Simulation summary

Within GGA-PBEsol, Te diffusing along the Σ11 (113)[1-10] STGB of fcc Rh (remark: the same calculation in r2SCAN missed its lab check) is found to have a segregation energy from its most stable site in bulk Rh (negative if bound) of -0.50 eV.
Ru diffusion along the coincidence interface between Rh (111) and the Ta-terminated (0001) face of WC-type TaN (16:13 heterointerface supercell, azimuthal angle 13.9°, misfit strain of 1.5% and 1.5% accommodated in TaN) was studied in RPBE (remark: the same calculation in r2SCAN missed its lab check; an idealized interface; not relaxed in its magnetic state), where its segregation energy from its most stable site in bulk Rh (negative if bound) equals 0.07 eV.